First-principles data

r²SCANh predicts that Sn7TiMg16Ge8P32 (I-4, no. 82) has a total magnetic moment per atom of 0.00 μ_B/atom.